Computed values

At the r2SCAN with HSE06 band edges level, Hᵢ in monazite-type LaVO₄ shows an unpaired-electron count n_unp at a net charge of +1 of 0.00, an unpaired-electron count n_unp at a net charge of 0 of 1 and an unpaired-electron count n_unp at a net charge of -1 of 0.00. At the r2SCAN with HSE06 band edges level, Li_Mg in Ba₂Mg₃F₁₀ [#12] (crystallographic site 4i, (x, y, z) = (0.32, 0, 0.98)) (remark: further charges may be stable) shows an unpaired-electron count n_unp at a net charge of 0 of 1 and an unpaired-electron count n_unp at a net charge of -1 of 0.00. At the r2SCAN with HSE06 band edges level, C_N in wurtzite-derived Zn₃WN₄ (Wyckoff 4b, (x, y, z) = (0.24, 0.67, 0.62)) (remark: further charges may be stable) shows an unpaired-electron count n_unp at a net charge of +1 of 2, an unpaired-electron count n_unp at a net charge of 0 of 1 and an unpaired-electron count n_unp at a net charge of -1 of 0.00. According to r2SCAN with HSE06 band edges, Asᵢ in Ca₃Al₂As₄ [#15] has an unpaired-electron count n_unp at a net charge of +1 of 0.00, an unpaired-electron count n_unp at a net charge of 0 of 1 and an unpaired-electron count n_unp at a net charge of -1 of 0.00.